Simulation summary

monoclinic TiCe2Ca3P6 (space group C2/m, No. 12) was studied in r²SCAN, where its E(VB) − E(VB−1) equals 0.00 eV.

Within r2SCAN+rVV10, tetragonal SrKCsI4 (space group I4mm, No. 107) is found to have an E(VB) − E(VB−1) of 0.00 eV.

Within r2SCAN+rVV10, CaLa2Se4 (space group Fd-3m) is found to have an E(VB) − E(VB−1) of 0.00 eV.

monoclinic C9H7BrCl3N3 (space group P21, No. 4) was studied in r2SCAN+rVV10, where its E(VB) − E(VB−1) equals 0.13 eV.